Simulation summary

Tl2AgCuI4 (I-42m) by r2SCAN+rVV10 => ab-plane effective electron mass 0.64 m₀, electron effective mass along c 0.31 m₀
BeN6O14 (Fdd2) by r2SCAN+rVV10 => a-axis electron effective mass 17 m₀, electron effective mass along c 40 m₀
C7H9NO6S (P-1) by r2SCAN+rVV10 => me* at 5° from [1−10] 1.9 m₀, me* at 17° from [110] 3.2 m₀
inverse spinel nickel gallium oxide (Imma) by r2SCAN+U => effective electron mass in the b direction 0.32 m₀, a-axis electron effective mass 0.36 m₀, electron effective mass along c 0.39 m₀